Simulation summary

An O atom (bonded to 2 In, 1 Ga and 1 Zn; 3.47 Å from the defect) at interstitial H (charge +1; as a hydroxyl; nearest metals Zn at 2.5 Å, Zn at 2.6 Å, In at 2.7 Å, Zn at 2.9 Å and Zn at 3.0 Å) in amorphous InGaZnO4 (cooled at 3 K/ps) was studied in LAK on r²SCAN geometries (remark: such values missed their lab check; a learned potential made the glass), where its C_Q (e²qQ/h) of ¹⁷O equals -2.15 MHz.